DFT results

calcium- and zirconium-codoped wurtzite AlN, with 8.33% and 8.33% of cation sites occupied, respectively, single-domain (0001) epitaxial film, 0% biaxial strain, alloy modeled by one Al₄₀Ca₄Zr₄N₄₈ SQS
functional: DFT-PBEsol
remark: not checked against measurements
e33 piezoelectric coefficient: 1.84 C/m2
e31 piezoelectric coefficient: -0.69 C/m2
e15 piezoelectric coefficient: -0.38 C/m2
thin-film piezoelectric stress constant e31,f (clamped): -1.50 C/m2

the gas-phase ligand exchange MoF6 + Al(N(CH3)2)3 → Mo(N(CH3)2)F5 + Al(N(CH3)2)2F
functional: r2SCAN-D4//ωB97X-D3(BJ)
remark: not checked against measurements
ΔHr(T = 298 K): -112.5 kJ/mol

monoclinic HfO₂, O vacancy defect complexed with F at the O position, first O site 4-coordinate by Hf, mean 2.20 Å, second O site 3-coordinate by Hf, mean 2.08 Å, spin-only moments 0 μB (charge -1) and 1 μB (charge -2)
functional: DFT-r2SCAN
remark: a lower electronic state was found; one charge would lose its carrier to a band; from an extrapolated curve; such values missed their lab check
Franck–Condon energy EFC in final charge state -2, from the ground-state geometry of initial charge state -1: 0.56 eV
Huang–Rhys factor S for relaxation in charge state -2 from the geometry of charge state -1: 16

H at an interstitial site in low-density amorphous InGaZnO₄, ρ = 4.75 g cm⁻³, 168-atom cell, configuration 2
functional: HISS
remark: a learned potential made the glass; the activation energy is too high, to judge by measurements
macroscopic migration barrier, highest saddle on the easiest long-range path minus deepest-site energy, q = +1: 1.83 eV

bare NiSi(010), in the setting Pnma, whose b is the shortest axis, P atom (in Cl2P; bonded to 2 Cl, and to 2 Si of the surface) of reacted PCl3 (split into Cl2P (on Ni and Si) and Cl (on Si)), coverage 0.89 per nm²
functional: RPBE ΔSCF on r2SCAN+rVV10 geometries
remark: not checked against measurements; the thin slab distorts; the surface is metastable, as it has a lower form; other products may be lower
EB(P 2p3/2) + Φ(adsorbate-free surface) − EB(P 2p3/2 of P bonded to 3 Cl in gas-phase PCl₃): -3.99 eV

4H-SiC (No. 186), interstitial H atom complexed with B at the C position, 4H polytype, charge 0, on the C site with 4 Si at 1.89 Å, atom: C with 4 Si at 1.87 to 1.89 Å, 3.1 Å from the defect
functional: PBEsol ΔSCF on r2SCAN geometries
remark: such values missed their lab check
C 1s XPS chemical shift vs. the equivalent site in the defect-free crystal: -0.07 eV
C 1s core-level shift with respect to the site-averaged pristine bulk value: -0.05 eV

B2H6 adsorbed on Si(100)-(2×1), with one NH2 and one H on each dimer, and every NH2 on the same side of the row, coverage 0.85 per nm², intact
functional: RPBE-D3//r2SCAN+rVV10
remark: not checked against measurements
binding energy to the surface (negative if bound): -0.25 eV

the reaction Al(CH3CH(CH2)CH3)3Cl* + Ta(CH3)3Cl* → Al(CH3CH(CH2)CH3)2Cl* + Ta(CH3CH(CH2)CH3)(CH3)3Cl* on Al-terminated Al3Ta(110)
functional: optB88-vdW//rev-vdW-DF2
remark: this method puts whole depositions too far uphill; a pose with a barely broken bond is lower
ΔE_rxn (species adsorbed separately): 0.78 eV

HfO₂ in the monoclinic P21/c phase, Sc substituting on 3.12% of cation sites and H on 1.56% of anion sites, unstressed, disorder represented by a single Hf₃₁ScO₆₃H quasirandom cell
functional: DFT (LDA)
remark: not checked against measurements
shortest lattice parameter of the pseudocubic cell: 5.050 angstrom
intermediate pseudo-cubic cell parameter: 5.135 angstrom
largest of the three pseudocubic cell lengths: 5.216 angstrom

bare Ru(0001) slab, C atom (bonded to 3 F, and to Ru of the surface) of intact adsorbed CF3, adsorbed at a surface density of 0.99 × 10¹⁴ per cm²
functional: PBEsol ΔSCF on r2SCAN+rVV10 geometries
remark: not checked against measurements
EB(C 1s) + Φ(adsorbate-free surface) − EB(C 1s of C bonded to 4 H in gas-phase CH₄): 3.77 eV

gaseous CuF(NH2)⁻, singlet, anion of: amidofluorocopper
functional: ωB97X-D3(BJ)
distance between Cu and F: 1.837 angstrom
distance between Cu and N: 1.864 angstrom
F-Cu-N bond angle: 177 degrees

α-quartz SiO₂, Mg at the Si position complexed with C at the O position, charge -1, spin 1/2, about C1 symmetry, nucleus: Si with 4 O at 1.60 to 1.63 Å, 2.9 Å from the atom with the most spin
functional: r2SCAN on HSE06 geometries
remark: the isotropic part lacks core polarization
²⁹Si isotropic hf coupling (Axx + Ayy + Azz)/3: -14.7 MHz
anisotropic HF interaction constant b for ²⁹Si (defined by A∥ = a + 2b): -2.46 MHz

the first intermediate in the aqueous cleavage of the Si-Si bond of SiH(OH)-SiH2 in the ring SiH(OH)(SiH2)3 (a cluster model of amorphous silicon) by HF2⁻, 3 further explicit waters, etchant at 1 mol/L, associative path; at this point: adduct
functional: ωB97M-V/SMD//B3LYP-D4
Wiberg bond order (WBO) of the silicon–silicon bond to the leaving group: 0.92
IAO charge on the central Si atom: 0.93 e
IAO charge on the leaving Si: 0.13 e
Si-F Wiberg bond order (new bond): 0.37

reaction cyclo[C(CH2CH3)CH2CH2CHCH]* → EtCpH* + H* on Al/Ni-terminated NiAl(110), EtCpH: 1-ethylcyclopentadiene
functional: harmonic transition-state theory on RPBE//rev-vdW-DF2
decadic logarithm of the forward rate coefficient in s⁻¹ at 200 °C: 9.2
decadic logarithm of the forward rate coefficient in s⁻¹ at 300 °C: 10.0
decadic logarithm of the forward rate coefficient in s⁻¹ at 400 °C: 10.6
log10 of the reverse rate constant in s⁻¹ at 300 °C, per site at unit coverages: 10.3

uncovered Ru(0001) compared with a SiOCH surrogate, methylated amorphous SiO₂ carrying 2.8 Si-bound CH₃ and 1.4 OH per nm², initial uptake of (1-ethyl-1,4-cyclohexadiene)(ethylbenzene)ruthenium after the inhibitor trimethoxy(propyl)silane (100 Pa; a full layer wherever it stays), at 10 Pa precursor
functional: transition-state theory on optB88-vdW//r2SCAN+rVV10 (no better than guessing on published processes)
remark: r2SCAN+rVV10 missed its lab check on sticking probabilities; first steps on ideal surfaces, not a film's selectivity; one patch of a glass that a learned potential made; the limits are for a further step that takes 1 s or no time; the slab may have a lower form; this approach missed its lab check on selectivity; uptake on Ru(0001) is rough; uptake on SiOCH may be too low
lower limit of log10 of the uptake-rate ratio Ru(0001)/SiOCH at 150 °C: -18.2
lower limit of log10 of the uptake-rate ratio Ru(0001)/SiOCH at 250 °C: -14.2
lower limit of log10 of the uptake-rate ratio Ru(0001)/SiOCH at 350 °C: -11.5
upper estimate of log10 of the uptake rate on Ru(0001) relative to SiOCH at 150 °C: -16.2
upper estimate of log10 of the uptake rate on Ru(0001) relative to SiOCH at 250 °C: -10.0
upper estimate of log10 of the uptake rate on Ru(0001) relative to SiOCH at 350 °C: -6.7

TiN (No. 225), unsupported (100) film with a thickness of 1.91 nm, made, d = 9 ML, current parallel to [011], T = 300 K
functional: RPBE on rescaled r2SCAN geometries
remark: not checked against measurements
conductance per unit width in the ballistic limit: 29.2 G₀/nm
specific ballistic conductance Gb/A: 1.17 ×10¹⁵ S/m²
conductance per unit cross section relative to bulk in the ballistic limit: 0.955
ratio of electrical conductivity to that of the bulk for a common constant relaxation time: 0.926

alpha-Al₂O₃, interstitial Co atom, spin magnetic moments of 0 and 1 μB in charge states +3 and +2, respectively, metastable in charge state +2
functional: DFT-HSE06
triple donor level (+3/+2) above Ev: 2.21 eV
triple donor level (+3/+2) below Ec: 5.91 eV

amorphous phase of In-Ga-Zn-O with 1:2:1 cation stoichiometry, O atom (bonded to 1 In, 2 Ga and 1 Zn; 3.30 Å from the defect) at interstitial H (charge -1; as a hydroxyl; nearest metals Ga at 2.5 Å, Ga at 2.6 Å, Ga at 2.9 Å, Ga at 3.0 Å and Zn at 3.2 Å)
functional: DFT-r2SCAN
remark: not checked against measurements; a learned potential made the glass; metals trap two of the electrons, and in HSE06 such forms are almost never as stable as charge +1; without the cell's charged background, about 0.2 eV higher per unit of positive charge; with the core hole its sign may differ
initial-state O 1s core-level binding energy shift relative to the O average in the defect-free film: 0.07 eV
ΔEB(O 1s, initial state) with respect to the same site in the defect-free cell: 0.08 eV

gas-phase reaction Rh(CH2CHCHCH2)Cp → Rh(CH2CHCHCH)Cp + H
functional: a collision-limit estimate on PBE0-D3(BJ) with Lindemann falloff
remark: not checked against measurements
log10 of the upper-bound rate coefficient in s⁻¹ (300 °C, 100 Pa N₂ buffer gas): -18.4

Al₂O₃ on a 4H-SiC(0001) substrate, model's 4 O atoms bonded to one Al and one Si in the amorphous Al2O3 in a stack
functional: PBEsol on HSE06 geometries
remark: atoms' shifts narrowly missed their lab check; one small model of the interface
avg. initial-state O 1s CLS vs. mean BE in the a-Al₂O₃ interior: -1.09 eV
minimum O 1s binding-energy shift in the initial-state approximation, referenced to the mean line inside the amorphous Al₂O₃ layer: -1.50 eV
highest initial-state contribution to the oxygen 1s binding-energy shift relative to the mean line inside the a-Al₂O₃: -0.57 eV

gas-phase silylation Cu(P(CH3)3)(acac) + SiH4 → Cu(P(CH3)3)(SiH3) + Hacac, Hacac: acetylacetone (enol), acac: acetylacetonate
functional: PBE0-D3(BJ)//ωB97X-D3(BJ)
remark: not checked against measurements
ΔH‡(298 K) relative to separated reactants on the singlet surface: 89.9 kJ/mol

elementary step SiClOCH₃* + * → CH₃O* + SiCl* on Si-terminated TaSi₂(101̄2)
functional: optB88-vdW//rev-vdW-DF2
remark: not checked against measurements
ΔE_rxn (species adsorbed separately): -0.46 eV

freestanding (101)-oriented rutile TiO₂ (P42/mnm) film 6 cation layers thick, 2×1 supercell, 1 H₂O adsorbed on each surface per 50 Å² cell
functional: r2SCAN+rVV10
remark: the same calculation in HSE06 missed its lab check; sensitive to the arrangement of H; the k-mesh can miss a band edge
bulk-referenced ionization potential (average of the two surfaces): 6.43 eV

hafnon (HfSiO₄), Sb at the Si position
functional: DFT-r2SCAN
Bader charge of the Sb atom in charge state +1: 2.96 e
Bader charge of the Sb atom in charge state 0: 2.42 e
Bader charge of the Sb atom in charge state -1: 1.98 e

Cr + Ag system (two neutral atoms in free space), lowest-lying state found, measured from the free-atom dissociation limit
functional: scalar-relativistic MP2
remark: not checked against measurements
potential energy of interaction with the atoms 0.3 Å apart: 7398.9 eV
potential energy of interaction with the atoms 0.35 Å apart: 4972.2 eV
potential energy of interaction with the atoms 0.4 Å apart: 3469.5 eV
potential energy of interaction with the atoms 0.45 Å apart: 2493.6 eV
potential energy of interaction with the atoms 0.5 Å apart: 1842.5 eV
potential energy of interaction with the atoms 0.6 Å apart: 1018.1 eV

the gas-phase dissociative electron attachment e⁻ + GeCl2(CO) → GeCl(CO) + Cl⁻
functional: CCSD(T)//ωB97X-D3(BJ)
remark: not checked against measurements
thermodynamic threshold (T = 0 K): 0.31 eV

dissociative ionization of gas-phase C₂HF₅ by electron impact to give CHF₂CF₂⁺ + F + 2e⁻, parent molecule: pentafluoroethane
functional: PBE0-D3(BJ)//ωB97X-D3(BJ)
thermodynamic threshold (T = 0 K): 14.16 eV

amorphous In-Ga oxide (In:Ga = 1:5), O atom (bonded to 2 In and 1 Ga; 3.55 Å from the defect) at interstitial H (charge +1; as a hydroxyl; nearest metals In at 2.4 Å, Ga at 2.5 Å, In at 2.6 Å, Ga at 3.0 Å and Ga at 3.4 Å)
functional: DFT-r2SCAN
remark: such values missed their lab check; a learned potential made the glass
C_Q(¹⁷O): 5.43 MHz
asymmetry parameter η of the electric field gradient tensor: 0.43

nitrogen substituting for oxygen in amorphous indium gallium zinc oxide (In:Ga:Zn = 4:2:3), first coordination shell of the O site before defect formation: Ga 1.88 Å, Zn 2.05 Å, Zn 2.06 Å, In 2.41 Å
functional: DD-PBE0
remark: a learned potential made the glass; not checked against measurements, and a related check on crystals missed; one site in one model
reaction energy ΔE for V_O (charge 0) + ½N₂ → filled site (charge -1) with EF at the conduction band minimum (negative if favourable): -1.06 eV
reaction energy ΔE for V_O (charge +2) + ½N₂ → filled site (charge -1) with EF at the conduction band minimum (negative if favourable): -2.23 eV

lanthanum- and fluorine-doped TiO₂ of the α-PbO₂ type (1 La in place of titanium and 1 F in place of oxygen in 16 formula units), lowest in energy of the arrangements tried, cell shape and volume relaxed
functional: r2SCAN+rVV10
remark: this method missed its lab check; the rutile cell is partly reconstructed; the rutile cell can't hold a distortion that may lower it; the α-PbO2-type cell is partly reconstructed; these methods wrongly put other TiO2 phases below rutile; the α-PbO2-type cell's phonons weren't tested
total energy referenced to the rutile polymorph: -53.6 meV per formula unit

reactant complex of the gas-phase protolysis MnCp2 + N2H4 → Mn(NH2NH)Cp + CpH, sextet
functional: ωB97X-D3(BJ)
Mn–C separation for the bond that undergoes scission in the reaction: 2.39 angstrom
Mayer bond order of the Mn–C bond broken in the reaction: 1.13
H–N separation for the bond that undergoes scission in the reaction: 1.01 angstrom
Mayer bond order of the H–N bond broken in the reaction: 0.98
Mn–N distance (bond formed in the reaction): 2.25 angstrom
Mayer bond index of the Mn-N bond that the reaction creates: 0.32

amorphous Si3N4 with 4.3 NH2 and 4.3 NH per nm², 1,2,4-triazole adsorbed, 1.16 nm² cell, gas at 10 Pa
functional: transition-state theory on HSE06-D3(BJ)//r2SCAN+rVV10
remark: not checked against measurements; one patch of a glass that a learned potential made; the slab has a lower form
lg θeq for molecular adsorption at 250 °C, with no reactions considered: -2.9